r²SCAN+rVV10 run on OH-terminated α-cristobalite SiO₂(101) with 4.9 single Si-OH groups per nm², band of the antisymmetric C-H stretch of CH3 bonded to C (2 modes per cell) at the reacting site before the step O-Hf(NEtMe)(OH)2* + H2O → O-Hf(OH)3* + HNEtMe (earlier: Hf(NEtMe)4 binds at O-H and loses NEtMe as HNEtMe, then H2O replaces the grafted group's NEtMe with OH, releasing HNEtMe (twice)), 1.6 nm² surface cell (remark: such values missed their lab check in r2SCAN+rVV10) finished: intensity-weighted band center in the harmonic approximation = 3095 cm^-1, band position with Morse anharmonic correction = 2967 cm^-1, ν̃_harm with H replaced by ²H = 2292 cm^-1